DFT results

compound & symmetry & system & functional & remark & result \\
\hline
La2MnAuN & P4/mmm, no. 123 & - & DFT (PBEsol) & - & D(E) averaged from about 0.4 eV below to about 0.4 eV above EF 0.763 states/eV per atom; spin polarisation near the Fermi level -21.85 %; Hill shear modulus 41.96 GPa; Young's modulus (Voigt–Reuss–Hill average) 111.2 GPa; C11 177.7 GPa; C12 55.76 GPa \\
BaSrMg2Si2 & P4mm & - & rSCAN & - & D(E) averaged from about 0.4 eV below to about 0.4 eV above EF 0.100 states/eV per atom \\
ZrNb2C3 & Immm, no. 71 & - & r²SCAN+SOC & - & D(E) averaged from about 0.4 eV below to about 0.4 eV above EF 0.304 states/eV per atom \\
W2Ti3V3Si8 & Pmm2, no. 25 & substitutional molybdenum on the tungsten site (next to 6 Si, 2 Ti and 4 W), 1 in 4 & hybrid DFT (HSE06) & - & D(E) averaged from about 0.4 eV below to about 0.4 eV above EF 0.374 states/eV per atom \\
ZrTi3C2S2 & P3m1, no. 156 & - & r²SCAN+SOC & - & D(E) averaged from about 0.4 eV below to about 0.4 eV above EF 0.292 states/eV per atom \\
TiNb5C3 & R3, no. 146 & - & DFT (r2SCAN) & - & D(E) averaged from about 0.4 eV below to about 0.4 eV above EF 0.547 states/eV per atom \\
L12 Mn3Ge & - & substitutional tin on the manganese site, 1 in 24 & hybrid DFT (HSE06) & - & D(E) averaged from about 0.4 eV below to about 0.4 eV above EF 0.524 states/eV per atom; spin polarisation near the Fermi level -54.11 %; maximum local spin moment 4.042 Bohr magnetons \\
Mg3AgZn8 & P3m1, no. 156 & neutral missing zinc atom (site 2 of 4), 36-atom cell & hybrid DFT (HSE06) & - & D(E) averaged from about 0.4 eV below to about 0.4 eV above EF 0.202 states/eV per atom \\
Ni5InP & P4/mmm, no. 123 & - & SCAN+rVV10 & doubtful: the average over energy may be far from the value at the Fermi level itself, and can even change the other way & D(E) averaged from about 0.4 eV below to about 0.4 eV above EF 0.393 states/eV per atom \\
Ti3Mo2Ni & P4/mmm & - & hybrid DFT (HSE06) & - & D(E) averaged from about 0.4 eV below to about 0.4 eV above EF 0.836 states/eV per atom \\
CoNi14Cu & Amm2, no. 38 & neutral missing nickel atom (site 2 of 7), 48-atom cell & DFT (PBEsol) & - & D(E) averaged from about 0.4 eV below to about 0.4 eV above EF 1.469 states/eV per atom; spin polarisation near the Fermi level -65.23 %; net μ_spin per cell 30.21 Bohr magnetons; maximum local spin moment 1.784 Bohr magnetons \\
Sn5Ge4Si & C2 & - & DFT-LDA & - & D(E) averaged from about 0.4 eV below to about 0.4 eV above EF 0.077 states/eV per atom \\
4Hb-tantalum(IV) selenide & P63/mmc, no. 194 & substitutional rhenium on the tantalum site (site 2 of 2), 1 in 12 & r²SCAN+D3(BJ) & - & D(E) averaged from about 0.4 eV below to about 0.4 eV above EF 0.451 states/eV per atom \\
Ti2TaMoS8 & Imm2, no. 44 & neutral tantalum on the titanium site, 24-atom cell & rVV10 & - & D(E) averaged from about 0.4 eV below to about 0.4 eV above EF 0.555 states/eV per atom \\
Sr3CaPd4Cu2Ge6 & Cm & - & r²SCAN+D3(BJ) & - & D(E) averaged from about 0.4 eV below to about 0.4 eV above EF 0.494 states/eV per atom \\
FeCo7 & P-6m2, no. 187 & - & DFT-LDA & - & D(E) averaged from about 0.4 eV below to about 0.4 eV above EF 1.317 states/eV per atom; spin polarisation near the Fermi level -22.76 %; maximum local spin moment 2.100 Bohr magnetons \\